DFT results

Formula  Space group  Theory  Result
4 nm Ga21In15N36 film with Na–O defect complexes  -  VASP (HSE06 on PBE+U geometries)  level above the valence edge 0.8795 eV; barrier to electron capture 0.136 eV; log10 of the SRH lifetime -8.16 s; log10 of the internal quantum efficiency at 10 A/cm² -0.348 %
Au2CsCuS2  C2/m  hybrid DFT (HSE06)  calculated band gap 2.1 eV
beryllium-doped BAs with a dopant concentration of 10^19.6 cm⁻³, annealed at 700 °C after growth at 900 °C, an anion share of 0.5 and a hydrogen partial pressure of 10^−1 bar  -  Ours   (r2SCAN)  log10 of the holes per cm³ 19.60; acceptor level 0.0464 eV; log10 of the solubility per cm³ 19.52; supersaturation 0.0370 eV
AlP with 47% InP, doped with 10^16.9 cm⁻³ Be, grown at 720 °C with anion share 0.9 and 10^−1 bar of hydrogen, annealed at 550 °C  -  VASP (PBEsol)  log10 of the holes per cm³ 16.87; acceptor level 0.0587 eV; supersaturation -0.185 eV